Simulation summary

BuPO3H2 adsorbed on α-cristobalite SiO2(101) with 4.9 single silanols per nm², molecular adsorbate, areal density 0.61 nm⁻² by r2SCAN+rVV10 (remark: this method missed its lab check) -> adsorption energy (negative if bound) -1.40 eV
W(NtBu)2(NMe2)2 adsorbed on Si(100)-(2×1), with one H on each dimer atom, molecular adsorbate, areal density 0.42 nm⁻² by r2SCAN+rVV10 (remark: not checked against measurements) -> adsorption energy (negative if bound) -0.68 eV